We ran r2SCAN+rVV10 on a surface Al atom (bonded to 3 O, and to C of the adsorbate; 0.1 Å below the adsorbate-free surface's top heavy atom) beside reacted ZnEt2 (split into C2H5Zn (on O) and C2H5 (on Al)) on clean amorphous Al₂O₃ (0.90 nm⁻² coverage) (remark: one small patch, and a learned potential made the glass; other products may be lower) and found that its shortest Al–O bond is 1.77 angstrom, its maximum bond distance r_max(Al–O) is 1.84 angstrom and its interatomic distance of the Al-C bond (substrate to adsorbate) is 1.98 angstrom.